At the transition-state theory on rev-vdW-DF2//r2SCAN+rVV10 (no better than guessing on published processes) level, the initial uptake of Mo(CO)6 after the inhibitor butyl(dimethylamino)dimethylsilane (100 Pa; a layer with a one-molecule gap in each cell wherever it stays) on bare Mo(110) vs. a-SiO2 (4.1 OH/nm²) (precursor pressure at the surface 10 Pa) (remark: this method missed its lab check on sticking probabilities; first steps on ideal surfaces, not a film's selectivity; one patch of a glass that a learned potential made; the slab has a lower form; this approach missed its lab check on selectivity; uptake on Mo(110) may be too high; uptake on SiO2 is rough) shows a log10 of the uptake rate on Mo(110) over that on SiO2 (150 °C) of 16.4, a log10 of the uptake rate on Mo(110) over that on SiO2 (250 °C) of 14.0 and a log10 of the uptake rate on Mo(110) over that on SiO2 (350 °C) of 12.4.